Formula, System, Functional, Remark, Increase in potential energy at t = 27.2 fs [eV], Increase in potential energy at t = 27.7 fs [eV], Increase in potential energy at t = 59.5 fs [eV], Increase in potential energy at t = 132.9 fs [eV], Increase in potential energy at t = 194.6 fs [eV], Increase in potential energy at t = 236 fs [eV]
"β-Si3N4(0001) (6.0 NH2, 6.0 NH per nm²) after NH2 → Cl exchange at 6.0 per nm²", "one impact of a neutral 50 eV Ar atom, incidence along the surface normal, impact parameter 0.08 Å with respect to H at height 0.7 Å and 0.49 Å with respect to N at depth 0.1 Å, surface temperature 0 K, depth counted downward from the top host atom", r2SCAN molecular dynamics, "one trajectory, not a mean", 18.33, 18.76, 31.50, 23.33, 21.31, 18.15